Simulation summary

According to r2SCAN+SOC, strontium substituting for barium (12-fold site) in Ba₄As (R3̄m, #166) (1 in 28) (remark: doubtful: it includes the strain energy of another functional's geometry) has a substitution energy of -0.1 eV.
At the optB88-vdW level, manganese substituting for nickel in PdCo₂NiGe₂ (P3m1, #156) (1 in 6) (remark: doubtful: it includes the strain energy of another functional's geometry) shows a substitution energy of 0.6 eV.
According to HSE06, bromine substituting for tellurium (next to 3 Ba, 2 Ca and 1 Sr) in Ba₂SrCaTe₄ (P2/m, #10) (1 in 16) (remark: doubtful: it includes the strain energy of another functional's geometry) has a substitution energy of 0.4 eV.
At the HSE06 level, niobium substituting for titanium in Ti₂Ni₂Ag (P4/mbm, #127) (1 in 12) shows a substitution energy of 0.8 eV.
At the MACE-MPA-0 (machine-learned potential) level, Sr substituting for In in AuIn2 (Fm-3m) (1 in 16) shows a substitution energy of -0.7 eV.
According to SOGGA, gold substituting for copper in LaCu₂Sb₂Se₂O₄ (I4/mmm, #139) (1 in 8) (remark: doubtful: it includes the strain energy of another functional's geometry) has a substitution energy of 0.7 eV.
According to HSE06, Si substituting for Sn in antiperovskite Sr3SnO (Pm-3m) (1 in 7) (remark: doubtful: it includes the strain energy of another functional's geometry) has a substitution energy of 1.2 eV.
At the r2SCAN+rVV10 level, gold substituting for platinum in Nb₂PtSi₂ (P4/mbm, #127) (1 in 6) shows a substitution energy of 1.7 eV.
At the r2SCAN level, gallium substituting for arsenic in Ti₄As₃ (I4̄3d, #220) (1 in 12) shows a substitution energy of 1.0 eV.
At the LDA level, arsenic substituting for sulfur in Ag₂HgGeSTe₃ (Cm, #8) (1 in 4) (remark: doubtful: it includes the strain energy of another functional's geometry) shows a substitution energy of 1.0 eV.
At the HSE06 level, arsenic substituting for nitrogen in Ti₃ZnN (P6₃/mmc, #194) (1 in 6) shows a substitution energy of 5.2 eV.
According to HSE06, niobium substituting for titanium (12-fold site) in TiW (R3, #146) (1 in 16) has a substitution energy of 0.3 eV.
According to MACE-MPA-0 (machine-learned potential), phosphorus substituting for oxygen (next to 4 In) in In₃AlO₆ (P6̄m2, #187) (1 in 18) has a substitution energy of 4.1 eV.
At the LDA level, rhenium substituting for titanium in TiN (titanium mononitride) (1 in 16) (remark: doubtful: it includes the strain energy of another functional's geometry) shows a substitution energy of 4.9 eV.
According to PBEsol, arsenic substituting for sulfur (site 2 of 2) in CdHgS₂ (Pmc2₁, #26) (1 in 16) has a substitution energy of 1.9 eV.
At the PBEsol level, bromine substituting for oxygen (site 1 of 4) in Sr₃Sn₂O₇ (Cmcm, #63) (1 in 28) shows a substitution energy of 4.3 eV.